Simulation summary

Calculations on tetragonal CeCoNiAs2 (P4/nmm) (-2.4% uniaxial strain along [110]) with SevenNet-0 (machine-learned potential) yield a strain energy per atom of 2.177 meV/atom and a uniaxial stress (tension positive) of -1.753 GPa.

Calculations on rhombohedral Rb2CaSe2O8 (R-3m) (-1.5% biaxial strain in the (0001) plane) with DFT (r2SCAN) yield a strain energy per atom of 2.621 meV/atom and an avg. in-plane stress (+ = tension) of -1.546 GPa.

With PET-OMAD-S (machine-learned potential), we obtain for trigonal TaSiGe (P3_112) (-0.8% uniaxial strain along [0001]) a strain energy per atom of 0.975 meV/atom and a uniaxial stress (tension positive) of -2.611 GPa.

Calculations on rhombohedral In6WO12 (R-3) (+2.4% uniaxial strain along [0001]) with TPSS yield a strain energy per atom of 3.893 meV/atom and a uniaxial stress (tension positive) of 4.309 GPa.

With PET-MAD-S 1.6 (machine-learned potential), we obtain for tetragonal Ti6ZnSn (P4/mmm) (-1.5% biaxial strain in the (001) plane) a strain energy per atom of 1.427 meV/atom and an avg. in-plane stress (+ = tension) of -0.743 GPa.

With PET-OMAD-S (machine-learned potential), we obtain for ilmenite-type magnesium metagermanate (+0.5% uniaxial strain along [0001]) a strain energy per atom of 0.187 meV/atom and a uniaxial stress (tension positive) of 1.219 GPa.

With DFT (r2SCAN), we obtain for monoclinic CoNi2Cu3Al6 (Pm) (+3% biaxial strain in the (001) plane) (remark: doubtful) a strain energy per atom of 15.76 meV/atom and an avg. in-plane stress (+ = tension) of 6.661 GPa.

With PET-MAD-S 1.6 (machine-learned potential), we obtain for orthorhombic barium cuprate (Cmmm) (+1.6% uniaxial strain along [010], other dimensions held) a strain energy per atom of 2.892 meV/atom and a uniaxial stress (tension positive) of 3.725 GPa.

With DFT (r2SCAN), we obtain for cubic K4Ta3NbO12 (Im-3m) (+1% biaxial strain in the (111) plane) a strain energy per atom of 2.742 meV/atom and an avg. in-plane stress (+ = tension) of 3.684 GPa.

Calculations on tetragonal FeSi5 (I4/mcm) (-2% biaxial strain in the (001) plane) with CHGNet 0.3.0 (machine-learned potential) yield a strain energy per atom of 5.052 meV/atom and an avg. in-plane stress (+ = tension) of -3.070 GPa.

Calculations on Hg4ZnSeTe4 (R3m) (+1% uniaxial strain along [0001], other dimensions held) with DFT (PBEsol) yield a strain energy per atom of 0.732 meV/atom and a uniaxial stress (tension positive) of 0.756 GPa.

Calculations on triclinic YGaI2Cl2 (P-1) (+1% biaxial strain in the (001) plane) with r²SCAN+rVV10 yield a strain energy per atom of 0.390 meV/atom and an avg. in-plane stress (+ = tension) of 0.199 GPa.